First-principles data

As on O's site in wurtzite ZnO (P63mc) (charge 0, spin 1/2, about Cs symmetry, nucleus: Zn with 3 O at 1.95 to 1.97 Å and 1 As at 2.33 Å, 2.33 Å from the atom with the most spin, mean of 2 alike) was studied in PBEsol on HSE06 geometries, where its quadrupole coupling constant of ⁶⁷Zn equals 14.5 MHz and its integrated spin magnetization in the atom's Voronoi volume equals 0.049 electrons.